DFT results

compound; symmetry; case; theory; remark; result; experimental value
vacancy-ordered double perovskite Cs2TeBr6; Fm-3m; (111) surface, 6.3 Å film; HSE06 hybrid DFT; -; theoretical E_g^dir 3.244 eV; -
Ti4AgCu3Al4; Amm2; Al_Ti^0 center (next to 1 Ag, 5 Al, 6 Cu and 4 Ti), simulation box of 36 atoms; vdW-DF; doubtful; net spin magnetisation per cell 8.898 Bohr magnetons; -
Cs5HBr4; Fmmm; Se_Br center (site 2 of 2), 1/12 substitution; vdW-DF; doubtful: the moment doesn't fit the electron count, so bands are partly filled on this k-mesh; "net spin magnetisation per cell 0.792 Bohr magnetons; maximum local spin moment 0.648 Bohr magnetons"; -
TaRu3Co2Al4; Amm2; -; r2SCAN meta-GGA; -; volume per atom 13 Å^3/atom; -
A15 Mo3Si; -; Nb_Si center, with 25% niobium; PBEsol+DMFT; -; "maximum dynamically screened moment of a d shell in the paramagnetic state 0.105 Bohr magnetons; max. d-shell μ_inst 1.745 Bohr magnetons"; -
Ni3Sn (100); I4/mmm; film 5.6 angstroms in thickness; HSE06 hybrid DFT; doubtful: it includes the strain energy of another functional's geometry; surface energy γ 1.8 J m-2; -
Au5Cu4Ga2; C2/m; -; HSE06 hybrid DFT; -; theoretical band gap E_g 0.0 eV; -
TiCo2Sn (110); P4/mmm; film 6.5 angstroms in thickness; DFT-LDA; -; magnetic moment per atom 0.0 Bohr magnetons per atom; -
Ag4Au5Cu; P2/m; -; r²SCAN+SOC; doubtful: it includes the strain energy of another functional's geometry; heat of formation -0.1 eV atom⁻¹; -
In2Ga3PSb4 (11-20); R3m; film 6.5 angstroms in thickness; HSE06 hybrid DFT; -; electron affinity (EA) 4.4 eV; -
Pd3In; Pm-3m; (311) surface, 7.2 Å film; HISS; -; D(E) averaged from about 0.2 eV below to about 0.2 eV above E_F 0.236 states/eV per atom; -
Au2Al; Fm-3m; -; HSE03; -; theoretical band gap E_g 0.0 eV; Au2Al (phase not stated): band gap = 0 eV (metallic, no gap)
SrTl2O2; R-3m; In_Tl center, 1/14 substitution; rVV10; -; substitution energy E_sub -0.1 eV; -
Mg2ZnCd3Se4Te2; Cm; -; MACE-MPA-0 (machine-learned potential); -; volume per atom 30 Å^3/atom; -
Sr2Ag3In6; P31m; H_i^0 center, vs. pure elements, 33 atoms/cell; MACE-MPA-0 (machine-learned potential); -; ΔE_f 0.3 eV; -
CsUTiTe5; Pmma; V_Te^0 center (4-fold site), vs. pure elements, 32 atoms/cell; r2SCAN meta-GGA; doubtful: it includes the strain energy of another functional's geometry; ΔE_f 0.9 eV; -
Ti4GaSiC2; P-6m2; Ga_Ti^0 center (site 2 of 2), vs. pure elements, 32 atoms/cell; DFT-LDA; doubtful: it includes the strain energy of another functional's geometry; ΔE_f 3.1 eV; -
YInSe3; R3c; V_Y^0 center, simulation box of 30 atoms; DFT (PBEsol); -; "net spin magnetisation per cell 1 Bohr magnetons; maximum local spin moment 0.184 Bohr magnetons"; -
EuCdSn; P63mc; (10-10) surface, 16.9 Å film; r2SCAN meta-GGA; -; magnetic moment per atom 2.4 Bohr magnetons per atom; -
ScRh2Pt; P4/mmm; -; HSE06 hybrid DFT; -; "D(E) averaged from about 0.4 eV below to about 0.4 eV above E_F 0.577 states/eV per atom; VRH shear modulus G 114.6 GPa; aggregate Young's modulus Y (VRH) 291.8 GPa; C11 326.0 GPa; C12 153.7 GPa; C13 162.8 GPa"; -
Hf2Zr2NbS10; P-3m1; V_Hf^0 center, vs. pure elements, 45 atoms/cell; r²SCAN+D3(BJ); doubtful: the cells may differ in a second way, such as a distortion that only some of them made, so their differences needn't come from the stated change; ΔE_f 7.9 eV; -
Cs2RhF6; P-3m1; -; PBEsol+DMFT; -; "maximum dynamically screened moment of a d shell in the paramagnetic state 0.927 Bohr magnetons; max. d-shell μ_inst 1.360 Bohr magnetons"; -
MoPt8; I4/mmm; -; MEAM (force field); -; volume per atom 15 Å^3/atom; -
Sc5Cu5O13; P1; Y_Sc center (site 3 of 5), with 10% yttrium; r2SCAN meta-GGA; -; "net spin magnetisation per cell 4 Bohr magnetons; maximum local spin moment 0.595 Bohr magnetons"; -
Hf3PtCu2Zn3; P31m; neutral Cu-on-Hf antisite, 27-atom cell; HSE06 hybrid DFT; -; D(E) averaged from about 0.4 eV below to about 0.4 eV above E_F 0.513 states/eV per atom; -
MnHfSb2 (10-10); P-3m1; film 3.4 angstroms in thickness; r2SCAN meta-GGA; -; magnetic moment per atom 0.7 Bohr magnetons per atom; -
CaMo2O4; Imma; W_Mo center, 1/8 substitution; HSE06 hybrid DFT; -; substitution energy E_sub 1.0 eV; -
W2Cr2CN3; P-6m2; C_i^0 center, vs. pure elements, 32 atoms/cell; r2SCAN meta-GGA; -; ΔE_f 3.6 eV; -
CaMgP2Se6; -; two-dimensional crystal; HSE06 hybrid DFT; -; VBM depth below vacuum 6.8 eV; -
Sr5Ca (010); Pmmn; film 6.2 angstroms in thickness; TASK; -; theoretical band gap E_g 0.0 eV; -
Al7P4As3; Cm; V_Al^0 center (site 4 of 7), simulation box of 42 atoms; DFT (PBEsol); doubtful: the moment doesn't fit the electron count, so bands are partly filled on this k-mesh; "net spin magnetisation per cell 1.475 Bohr magnetons; maximum local spin moment 0.241 Bohr magnetons"; -
CaFeNiSi2; I-4m2; Si_Fe^0 center, vs. pure elements, 45 atoms/cell; SCAN+rVV10; doubtful: it includes the strain energy of another functional's geometry; ΔE_f 0.4 eV; -